Calculations on HfTiGe (P-62m) with PBEsol yield a ΔHf of -0.76 eV atom⁻¹.
With PET-MAD-S 1.6 (machine-learned potential), we obtain for WGaBr6 (F-43m) a ΔHf of -0.63 eV atom⁻¹.
Calculations on rhombohedral Ba2RuAu (R3m) with LDA (remark: doubtful: it includes the strain energy of another functional's geometry) yield a ΔHf of 0.06 eV atom⁻¹.
Calculations on tetragonal PbGe3 (P-4m2) with HSE06 (remark: doubtful: it includes the strain energy of another functional's geometry) yield a ΔHf of 0.19 eV atom⁻¹.